When LiPdGa2 [Fm-3m] is calculated with LAK, the DOS within ~0.2 eV of EF is 0.217 states/eV per atom and the avg. Fermi velocity vF is 11.13 10⁵ m/s.